First-principles data

crystal	symmetry	system	method	¹³C isotropic hyperfine parameter a<sub>iso</sub> [MHz]	dipolar part of the ¹³C hyperfine interaction, (A∥ − A<sub>iso</sub>)/2 [MHz]	spin-up minus spin-down electron count in the atom's Voronoi cell [electrons]	site-projected net spin of s character (PAW sphere) [electrons]	local p-channel spin population (PAW-sphere projection) [electrons]
4H-carborundum	P6<sub>3</sub>mc	Mo substituting for Si, 4H polytype, charge +1, spin 1/2, on the quasi-cubic site of Si, about Cs symmetry, nucleus: C with 3 Si at 1.88 to 1.91 Å and 1 Mo at 1.98 Å, 1.98 Å from the atom with the most spin, mean of 2 alike	HSE06 hybrid DFT	-13.6	2.08	0.016	-0.002	-0.007